rhombohedral Mg2ScCr3S8 [No. 166] / r2SCAN / magnetization M: 0.00 Bohr magnetons per atom
orthorhombic Cr3C [No. 62] / PBEsol / V/N: 9.4 A^3/atom
lithiotantite (LiTa3O8) / r2SCAN+rVV10 / E_f: -3.08 eV atom⁻¹
rhombohedral HgCd2O3 [No. 166], copper atom occupying a mercury lattice site (Cu_Hg) / the study of a defect (r2SCAN, against HSE06's band edges, with one trapped carrier's self-interaction removed) / defect formation energy for a midgap Fermi level, minimized over the allowed atomic chemical potentials: 0.82 eV / formation energy of the defect on its preferred site (Fermi level at midgap, most favourable chemical potentials): 0.82 eV
monoclinic Cu2HgGeSe2S2 [No. 5], hydrogen interstitial (H_i) / r2SCAN, against HSE06's band edges / E_f(H_i⁺, EF = E_VBM): 0.93 eV
Ba2(O2)F2 [C2/m] / HSE06 / theoretical direct band gap: 5.06 eV / theoretical fundamental gap including spin–orbit effects: 5.05 eV
monoclinic LaAsO4 (lanthanum arsenate) [No. 14] / r2SCAN+rVV10 / V/N: 12.9 A^3/atom
cubic MoSi15C16 [No. 217] / HSE06 / theoretical VBM–CBM gap: 1.27 eV
SiB3 [Imma] / r2SCAN / magnetization M: 0.00 Bohr magnetons per atom
triclinic CrCd12As23 [No. 1] / r2SCAN+rVV10 / maximum atomic magnetic moment μ_max: 3.59 Bohr magnetons / magnetization: 0.00 T / spin polarization ratio at the Fermi energy (absolute value): 0.00 % / FM stabilisation energy against the most favourable competing order: -5 meV per magnetic atom
hexagonal BaSr2In6O12 [No. 174] / HSE06 / magnetization M: 0.00 Bohr magnetons per atom
Fe6Ga5 [C2/m], (20-1) surface / r2SCAN / vacuum work function: 4.21 eV
Y2VO5 [Pnma] / HSE06 / magnetization M: 0.00 Bohr magnetons per atom
K2MnS2 [Ibam] / HSE06 / theoretical VBM–CBM gap: 3.64 eV
monoclinic CaP2O6 (calcium metaphosphate) [No. 14] / r2SCAN / K0: 57 GPa
rhombohedral PdZrF6 [No. 148] / r2SCAN+rVV10 / E_f: -3.03 eV atom⁻¹
Hf3ZrC4 [Pm-3m], (100) surface / RPBE / RPBE E_ads(NH3, molecular): -0.51 eV
(102) tetragonal Ag2FeSnSe4 surface [No. 82] / r2SCAN / surface energy γ: 0.39 J m-2
monoclinic Bi12CoIn3O28 [No. 5] / r2SCAN / density: 8.85 g/cm3 / E_hull (compound itself excluded from the hull): 54 meV per atom / E_coh per atom: 3.94 eV atom⁻¹
rhombohedral Zr3O [No. 155] / LDA / magnetization M: 0.00 Bohr magnetons per atom
Ba2S3 [I41md] / r2SCAN+rVV10 / density: 4.33 g/cm3 / E_hull (compound itself excluded from the hull): 40 meV per atom / E_coh per atom: 4.68 eV atom⁻¹; vs expt.: density 4.13 g/cm³ (single crystal, X-ray density, X-ray diffraction)
α-lithium ditellurite / r2SCAN+D4 / magnetization M: 0.00 Bohr magnetons per atom
defect chalcopyrite HgGa2S4 [I-4], (102) surface / band alignment in G0W0 (on r2SCAN's bands) (remark: from the mean of two faces 0.3 eV apart) / IP (G0W0): 7.63 eV / E_vac − E_CBM (G_0W_0): 4.60 eV
LuPt2B [P6222] / r2SCAN+rVV10 / K0: 189 GPa
tetragonal Nb5Se2 [No. 139] / rev-vdW-DF2 / magnetization M: 0.00 Bohr magnetons per atom
orthorhombic LaAsS [No. 62] / r2SCAN / r2SCAN high-frequency relative permittivity: 11.66
orthorhombic Hf3SiC [No. 63] / r2SCAN / V/N: 16.4 A^3/atom
triclinic AgCo7Ge8Te8 [No. 1] / r2SCAN / K0: 99 GPa
hexagonal AuAlS2 [No. 194] / r2SCAN+rVV10 / V/N: 19.1 A^3/atom
tetragonal LaAuSb2 [No. 129] / r2SCAN+rVV10 / density: 9.23 g/cm3 / E_hull (compound itself excluded from the hull): 30 meV per atom / E_coh per atom: 4.28 eV atom⁻¹ / N(EF): 0.24 per eV per atom
monoclinic Ag2CdSiSe3S [No. 8] / DD-r2SCANH with spin-orbit coupling / bandgap difference (lowest direct − fundamental, DD-r2SCANH): 0.11 eV
Zr2S3 [Fddd] / r2SCAN / magnetization M: 0.00 Bohr magnetons per atom